Simulation summary

crystal  space group  theory  bulk modulus [GPa]
Y₁₆CoSi₃₁  No. 42  r2SCAN  91
Pt₄Cd₃In  No. 139  r²SCAN+rVV10  170
Zr₂ZnAl₃  No. 166  r2SCAN  121
beta-Ti3Au  Pm-3n  r2SCAN  145